We ran r2SCAN+U on VMo2O6 (space group P42/mnm, no. 136) and found that its nearest-neighbour V–O distance is 1.90 angstrom and its nearest-neighbour Mo–O distance is 1.98 angstrom.